crystal & symmetry & system & observed & functional & remark & calculated electronic band gap [eV] \\
\hline
InGa2P3 & P3m1 & +1.6% biaxial strain in the (0001) plane, other dimensions held & - & SG4 & - & 0.9 \\
rock-salt GaN & - & +3% biaxial strain in the (110) plane & unstrained GaN (P63mc): band gap 3.4 eV (bulk) & TM & - & 0.2 \\
Ga4CO4 & I-4 & - & - & HSE06 & - & 3.5 \\
cubic Ba2 Fe1 O6 Ta1 & Fm$\bar{3}$m, cubic & - & - & evGW@r²SCAN & not the ground state & 3.8 \\
tetragonal Rh2 Ta5 & I4/mmm, tetragonal & - & - & HSE06 & - & 0.0 \\
MnHgS2 & Pmc21 & - & - & HSE03 & not the ground state & 0.9 \\
monoclinic ordered Hf$_{0.25}$Zr$_{0.25}$Ti$_{0.5}$NiGe & Pm, monoclinic & - & - & HISS & - & 0.8 \\
Mo4AlC2As & P-6m2 & - & - & HSE06 & - & 0.0 \\
Zn2ZrTi & P4mm & - & - & r²SCAN & - & 0.0 \\
AcGaF6 & R-3m & at 8 GPa & - & r²SCAN50 & - & 13.2 \\
orthorhombic Au2 Ba2 Sn1 & Immm, orthorhombic & - & - & HSE06 & - & 0.0 \\
α-As$_{2}$Se$_{3}$ & - & -2% uniaxial strain along [001] & unstrained As2Se3 (monoclinic, P21/c): optical gap 2.0 eV (single crystal, 10 K, direct-transition fit to absorption edge) & DSH & doubtful: the k-points may have missed a band edge, or a crossing of bands & 2.1 \\